Within RPBE ΔSCF on r²SCAN+rVV10 geometries, a surface Ta atom (bonded to 10 Ta, and to Ga of the adsorbate; level with the adsorbate-free surface's top heavy atom; one of 3 alike) beside the adsorbed product of the step GaMe3 → GaMe2* + Me* on bare Ta(110) (coverage 0.81 per nm²) (remark: its lab check passed, but had no case like this; the product may have lower forms) is found to have a core-level Ta 4f7/2 binding energy (from the Fermi level, calibrated to one measured line) of 21.94 eV and a core-level Ta 4f7/2 binding-energy shift (relative to the substrate's own line) of 0.37 eV.